Calculated properties

## MgVN2 (R-3m), (10-10) surface, 5.0 Å film
mBEEF results
remark: doubtful: it includes the strain energy of another functional's geometry
surface energy: 2.3 J/m2

## (100) La5IrGa2 surface (Pbam), 11.9 Å thick layer
GGA-PBEsol results
surface energy: 0.8 J/m2